Calculated properties

rev-vdW-DF2 gives Mo((CH3)3CN)(N(CH3)2) adsorbed on Si-terminated Mo5Si3(110) (remark: a ligand is bound by another atom than usual) a Mo–C bond length in the adsorbate of 2.62 Å and a Mo–H bond length in the adsorbate of 2.11 Å.
rev-vdW-DF2 predicts that MoO2(CH3)Br on Mo(110) has a Mo–C bond length in the adsorbate of 2.17 Å, a longest C–H bond in the adsorbed species of 1.15 Å and a longest Mo–O bond in the adsorbed species of 2.24 Å.